DFT results

TiRb2F5 (Immm), (010) facet, 6.3 Å film by PBEsol+DMFT => highest long-lived on-site d-electron moment in the paramagnetic (PM) phase 0.977 μ_B, largest instantaneous d-electron local moment 1.204 μ_B
Mg2NiGa3, (010) film, about 8 Å thick (on the ordered crystal's own axes) by r²SCAN => work function Φ 3.93 eV
Au (Fm-3m), (11-20) surface, 10.3 Å film by HSE (remark: doubtful: it includes the strain energy of another functional's geometry) => specific surface energy 0.99 J/m2 [lab value: Au (Fm-3m): mean surface energy 1.37 J/m² (in ultra high vacuum or helium)]
rhombohedral BiBaO3, (10-10) facet, 5.3 Å film by r²SCAN => average nearest-neighbor distance ⟨dNN⟩ 2.181 Å, extent of the slab's atomic coordinates along the surface normal 4.281 Å, shortest interatomic contact 2.003 Å
NaFeGe2O6 (C2/c), (001) surface, 7.9 Å film by WC (remark: not the ground state) => maximum atom-resolved spin moment 3.961 μ_B
AuPd2Ba4 (R-3m) by GGA-PBEsol => E_f -0.46 eV per atom
AlGaS3 (Pnma) by evGW0@r²SCAN => computed max. energy gap near EF 4.439 eV, computed energy gap between occupied and unoccupied states 4.439 eV
Hg4CdS2Se3 (Imm2), (100) facet, 4.3 Å film by r²SCAN => average nearest-neighbor distance ⟨dNN⟩ 2.533 Å, extent of the slab's atomic coordinates along the surface normal 2.994 Å, shortest interatomic contact 2.470 Å